Compound  Symmetry  Case  Theory  Result
Ga3AlAs4  Amm2  -  GFN1-xTB (tight binding)  lowest Γ-point phonon frequency excluding acoustic modes (imaginary reported as negative) 42.78 cm-1
GaAl2P3  Imm2  -  PET-MAD-S 1.6 (machine-learned potential)  lowest Γ-point phonon frequency excluding acoustic modes (imaginary reported as negative) 117.4 cm-1
YSc4InN6  Cm  +1.2% shear strain between [010] and [001]  r2SCAN  lowest Γ-point phonon frequency excluding acoustic modes (imaginary reported as negative) 121.4 cm-1; mean electronic dielectric constant ε∞ 8.774; n∞ (orientational average) 2.962
L10 FePt  P4/mmm  -0.5% biaxial strain in the (001) plane  PBE  lowest Γ-point phonon frequency excluding acoustic modes (imaginary reported as negative) 154.0 cm-1